According to binary-encounter-Bethe (BEB) theory on Hartree-Fock orbitals with an ωB97M-V threshold, gaseous InCl2(OH2) (name: aquadichloroindium) (remark: not checked against measurements) has a k_ion (Maxwellian electrons, kBT = 2 eV) of 3.5e-16 m³/s, a k_ion (Maxwellian electrons, kBT = 3 eV) of 2.7e-15 m³/s, a k_ion (Maxwellian electrons, kBT = 5 eV) of 1.7e-14 m³/s and a k_ion (Maxwellian electrons, kBT = 10 eV) of 8.7e-14 m³/s.

At the ωB97M-V//ωB97X-D3(BJ) level, the gas-phase ion-pair formation e⁻ + AsH2(NEtMe) → AsH(NEtMe)⁺ + H⁻ + e⁻ (remark: not checked against measurements) shows a reaction threshold energy from thermochemistry at 0 K of 8.72 eV.